{"formula": "CsHgInI6", "sg": "P312, trigonal", "xc": "PET-MAD-S 1.6 (machine-learned potential)", "energy of formation [eV/atom]": -0.93}
{"formula": "In4P3As", "sg": "P3m1", "xc": "r2SCAN+SOC", "energy of formation [eV/atom]": -0.37}
{"formula": "SrAlSnH", "sg": "P3m1, trigonal", "xc": "PBEsol+D3(BJ)", "energy of formation [eV/atom]": -0.53}
{"formula": "Ti6C", "sg": "P-31m", "xc": "DFT-r2SCAN", "energy of formation [eV/atom]": -0.28}
{"formula": "KZrPO5", "sg": "C2/c, monoclinic", "xc": "DFT-PBEsol", "energy of formation [eV/atom]": -2.76}
{"formula": "Mg4AuAl", "sg": "I422, tetragonal", "xc": "PET-OMAD-S (machine-learned potential)", "energy of formation [eV/atom]": -0.25}
{"formula": "Ba2CdGa2O6", "sg": "C2/m", "xc": "r2SCAN+D3(BJ)-ATM", "energy of formation [eV/atom]": -2.16}
{"formula": "ordered AlP0.875As0.125", "sg": "R3m, rhombohedral", "xc": "rVV10", "remark": "doubtful: it includes the strain energy of another functional's geometry", "energy of formation [eV/atom]": -0.65}
{"formula": "ordered In0.75Al0.25P0.5Sb0.5", "sg": "Cm, monoclinic", "xc": "rSCAN", "remark": "doubtful: it includes the strain energy of another functional's geometry", "energy of formation [eV/atom]": -0.31}
{"formula": "SrCa2LiN", "sg": "P4/mmm", "xc": "PET-OMAD-S (machine-learned potential)", "energy of formation [eV/atom]": -0.41}
{"formula": "Mg3Y3AuSi2", "sg": "P-62m, hexagonal", "xc": "DFT (LDA)", "remark": "doubtful: it includes the strain energy of another functional's geometry", "energy of formation [eV/atom]": -0.74}
{"formula": "Rb2ZrI6", "sg": "Fm-3m", "xc": "DFT-r2SCAN", "energy of formation [eV/atom]": -1.57}
{"formula": "Ta2CrTiMn2", "sg": "C2/m, monoclinic", "xc": "PET-OMat-S (machine-learned potential)", "energy of formation [eV/atom]": -0.19}
{"formula": "TiTe2Se", "sg": "P21/m", "xc": "r2SCAN+D3(BJ)", "energy of formation [eV/atom]": -0.72}
{"formula": "CdZn2SSe2", "sg": "Cm, monoclinic", "xc": "PET-MAD-S 1.6 (machine-learned potential)", "energy of formation [eV/atom]": -0.86}
{"formula": "Sr2CaSbBr2Cl", "sg": "P4/mmm, tetragonal", "xc": "PBEsol+D3", "energy of formation [eV/atom]": -2.04}